Simulation summary

o-HfO<sub>2</sub> [Pca2<sub>1</sub>], F-Sc pair (F<sub>O</sub>–Sc<sub>Hf</sub>), charge +1, spin 1/2, on the O site with 3 Hf at a mean 2.10 Å, about C1 symmetry, nucleus: O with 3 Hf at 2.03 to 2.23 Å, 2.56 Å from the atom with the most spin; r2SCAN on HSE06 geometries (remark: a lower, rearranged state exists; the electron may be partly the host's own; in a test radical the isotropic part was over 25% off the all-electron value); ¹⁷O A<sub>iso</sub>: -21.3 MHz; uniaxial hyperfine constant b of the oxygen-17 nucleus (A∥ = a + 2b): -21.3 MHz